| crystal | symmetry | system | theory | result | experiment |
|---|---|---|---|---|---|
| InH₃ | Pm-3m | - | DFT (PBE) | formation enthalpy 0.3 eV per atom | - |
| TlAuNAs | R3m | at 3 GPa | DFT (PBEsol) | density of states at the Fermi level 0.486 states/eV per atom; mean Fermi speed 6.702 10⁵ m/s | - |
| ordered Ge₂.₅Sn₀.₅N₄ | Pm | +1% (100) biaxial strain, out-of-plane dimension fixed | PET-OMat-S (machine-learned potential) | energy relative to the unstrained structure 3.046 meV/atom; mean in-plane stress (negative in compression) 3.559 GPa | - |
| ordered Ba₀.₅Ca₀.₅ZrO₃ | Amm2 | - | DFT (PBEsol) | electron band mass 0.78 m_e | - |
| hexagonal Na3Sb | P63/mmc | +1.5% biaxial strain in the (0001) plane | hybrid DFT (HSE06) | calculated Eg^dir 1.000 eV | Na3Sb (hexagonal, P63/mmc): band gap 1.1 eV (n-type photocathode) |
| V₄GaTe₈ | F-43m | - | SevenNet-0 (machine-learned potential) | formation enthalpy -0.4 eV per atom | - |
| ordered Si₂.₅Ge₁.₅C | I-4m2 | biaxial ε∥ = +1%, (001) plane | DFT (r2SCAN) | mean density of states in a window of roughly ±0.2 eV centred on EF 0.078 states/eV per atom | - |
| Sn₃PbO₄ | - | isolated sheet, +1.6% in-plane uniaxial strain perpendicular to the shortest lattice vector | PET-MAD-S 1.6 (machine-learned potential) | softest optical mode frequency at q = 0 (negative if unstable) 62.64 cm^-1 | - |